DFT results

At the DFT-PBEsol level, Zr5Mo in #65 (at 16 gigapascals) shows a D(E) averaged from about 0.2 eV below to about 0.2 eV above E_F of 1.271 states/eV per atom.